First-principles data

| formula | system | method | remark | surface ionization potential on the side where the vacuum level lies higher [eV] | ionization energy of the surface with the lower vacuum level [eV] | depth of the conduction band minimum below the higher of the two surface vacuum levels [eV] | electron affinity (EA) on the lower-vacuum-level side [eV] | computed band-gap energy (counting any surface states) [eV] |
|---|---|---|---|---|---|---|---|---|
| a free-standing (-111) film of 8 cation layers cut from monoclinic (P21/c) ZrO2 | with 4 H2O taken up on each face per 44 Å² cell | r²SCAN+rVV10 | not checked against measurements; some molecules are loosely bound and turn easily; sensitive to the arrangement of H; the k-mesh can miss a band edge | 5.64 | 5.58 | 1.46 | 1.40 | 4.17 |